First-principles data

We ran HSE06@PBE on Na2O [Fm-3m] and found that its calculated energy band gap is 3.48 eV. We ran PBEsol on hexagonal TaW2N3 [No. 187] and found that its C33 is 747.4 GPa, its C44 is 144.8 GPa, its orientationally averaged unscreened plasma frequency is 6.076 eV, its in-plane Drude plasma frequency is 6.391 eV, its c-axis Drude plasma frequency is 5.391 eV and its orientation-averaged ρλ product is 7.954 10⁻¹⁶ Ω m².